Calculated properties

a C dangling bond (backed by three Si) near the interface of SiO2 on the polar faces of 4H-SiC (model 3), 0.9 Å into the 4H-SiC from interface 2, the C face, (000-1), of 4H-SiC against SiO2 by HSE06 (remark: one site in one model; one charge is only metastable; this method failed its lab check) → thermodynamic transition level ε(+1/0) relative to the 4H-SiC valence band maximum -0.23 eV, +1/0 transition level below the CBM of 4H-SiC 3.37 eV, defect level (+1/0) above EV of a-SiO2 2.42 eV, (+1/0) charge transition level below the CBM of amorphous SiO2 5.06 eV